First-principles data

CaNi2O4 (P-1) by r2SCAN+U => effective hole mass 25° away from the [1−10] direction 1.2 m₀, effective hole mass 2° away from the [110] direction 2.5 m₀, effective mass of holes at 4° to the ab-plane normal 12 m₀
LaPmO2Br2 (P4mm) by r2SCAN+rVV10 => formation enthalpy -3.28 eV/atom
Li6Pu2O7 (P-1) by r2SCAN+U => largest on-site spin moment (sphere-integrated) 3.48 Bohr magnetons
CsTbS2 (R-3m) by r2SCAN+rVV10 => B/G 1.66, longitudinal speed of sound 4.10 km s⁻¹, transverse sound velocity 2.37 km s⁻¹, mean acoustic wave velocity 2.63 km s⁻¹, θD 256 K, amorphous limit of the lattice thermal conductivity 0.52 W/(m K)
NbB2 (I41/amd) by r2SCAN => size of the B NMR quadrupolar coupling CQ 0.194 MHz, highest pure quadrupole resonance frequency of boron 0.098 MHz
YIrSb (Pnma) by r2SCAN => plasma frequency ωp 3.66 eV, rms band velocity at the Fermi level 4.99 ×10⁵ m/s, figure of merit ρ0λ 19.4 ×10⁻¹⁶ Ω m², lowest Drude plasma frequency 2.88 eV, highest plasma frequency ωp in any direction 4.68 eV, ρλ product along the best axis 11.6 ×10⁻¹⁶ Ω m²
orthorhombic NbO(PO4) by r2SCAN shifted to the HSE06 gap => direct absorption edge (α = 1 μm⁻¹) 3.81 eV, calculated onset–gap separation (E_onset − E_gap) 0.05 eV, direct absorption edge (α = 10 μm⁻¹) 4.60 eV, α_dir(589 nm) 0.00 per μm, ideal solar conversion efficiency of a 0.5 micron thick PV cell without phonon-assisted absorption 0.2 %
Sc8AsSe4S3 (R-3m) by r2SCAN => ⟨V_Bader⟩(Sc) 11.2 Å³, ⟨V_Bader⟩(As) 28.7 Å³, ⟨V_Bader⟩(Se) 29.1 Å³, ⟨V_Bader⟩(S) 25.2 Å³